Simulation summary

Q: What does r2SCAN ΔSCF on r2SCAN+rVV10 geometries give for a C atom (in a molecule with no bond to the surface; bonded to 3 H and C; one of 2 alike) of intact adsorbed acetone on α-cristobalite SiO2(101) with 4.9 single silanols per nm² (coverage 0.61 per nm²) (remark: its lab check passed, but had no case like this)?
A: The C 1s binding energy (referenced to the vacuum level of the adsorbate-free surface, calibrated to one measured line) is 291.18 eV.